PBEsol run on AlN: AlN with 1 O and 2 Si added, and 2 Al removed, in charge state −2, structure d96a2b finished: energy change from the start = -0.76 eV